First-principles data

| crystal | space group | system | theory | result |
|---|---|---|---|---|
| tetragonal Cs₂OsBrCl₅ | I4mm, No. 107 | - | r²SCAN+rVV10 | electric field gradient (EFG) Vzz at cesium nuclei -2.39 ×10²¹ V/m²; electric field gradient asymmetry η at the cesium nucleus 0.40; modulus of the cesium nuclear quadrupole coupling e²Qq/h 0.198 MHz; maximum cesium nuclear quadrupole resonance (NQR) frequency 0.042 MHz; electric field gradient (EFG) Vzz at osmium nuclei 37.5 ×10²¹ V/m²; electric field gradient asymmetry η at the osmium nucleus 0.10 |
| orthorhombic CdAsP | I2₁2₁2₁, No. 24 | Ge on the P site | HSE | (1+/0) thermodynamic transition level above the valence band edge 0.26 eV; (1+/0) thermodynamic transition level below the conduction band edge 0.89 eV; (0/1-) thermodynamic transition level above the valence band edge 0.31 eV; (0/1-) thermodynamic transition level below the conduction band edge 0.84 eV |